LaCe2In2 [Imm2, no. 44], uniaxial [100] strain of +0.8%
functional: r2SCAN
magnetic moment: 0.4 Bohr magnetons per atom

Co3Pt2 [P-3m1, no. 164], +1.5% biaxial strain in (0001), no Poisson relaxation
functional: PBEsol+SOC
magnetic moment: 1.1 Bohr magnetons per atom

NbMo2Se4Te2 [P3m1, no. 156]
functional: TM
magnetic moment: 0.1 Bohr magnetons per atom

Ca2Co3PdGe2P2 [C2, no. 5]
functional: LDA
magnetic moment: 0.1 Bohr magnetons per atom

Co3PdNi2 [P2/m, no. 10]
functional: r2SCAN
magnetic moment: 1.3 Bohr magnetons per atom

Ba2SrRuO6 [Fm-3m, no. 225]
functional: MS-PBEl
magnetic moment: 0.2 Bohr magnetons per atom

Cs2RhCl4IBr [I4mm]
functional: r2SCAN
magnetic moment: 0.1 Bohr magnetons per atom

MoMnIr2 [P4/mmm, no. 123]
functional: PBEsol
magnetic moment: 0.3 Bohr magnetons per atom